Simulation summary

crystal & symmetry & functional & wavelength of the reflectance dip [nm] & reflectance at the dip [%] \\
\hline
V7Cr & I4/mmm & r²SCAN & 430 & 51 \\